Computed values

DFT (r2SCAN) run on Ca6SnO8 (Fm-3m, cubic), at 1.5 GPa (remark: without LO-TO splitting) finished: ω_max(Γ) = 545 1/cm
DFT (PBEsol) run on MgCd2ZnTe4 (I-4, tetragonal) (remark: doubtful) finished: mean high-frequency relative permittivity = 7.912, isotropic average of the lattice thermal conductivity tensor at 300 K = 4.884 W/(m·K), lattice thermal conductivity κ⊥ (normal to c) at 300 K = 4.992 W/(m·K), c-axis phonon thermal conductivity κph at T = 300 K = 4.668 W/(m·K), average κL at 300 K (isotopically pure) = 4.953 W/(m·K), mean long-wavelength refractive index = 2.813
MACE-MPA-0 (machine-learned potential) run on Zn4HgTe5 (R3m, rhombohedral), cell parameters taken from Cd4HgTe5 finished: lowest zone-center optical phonon frequency (negative if imaginary) = 24.14 1/cm
AM05 run on Ag5BrI4 (I4/mmm), +1% biaxial strain in the (110) plane finished: volume = 27 Å^3/atom
DD-RSH-CAM run on Sr3Se2Te (P-3m1) finished: calculated VBM–CBM gap = 3.0 eV
DFT (PBEsol) run on Mg4IrCu (I422) finished: incompressibility = 72 GPa
hybrid DFT (HSE06) run on ScNaSSe (R3m, rhombohedral) finished: calculated direct band gap = 3.270 eV
DFT (PBEsol) run on InGa2P3 (I-4m2, tetragonal), -1.2% (001) biaxial strain finished: volume = 21 Å^3/atom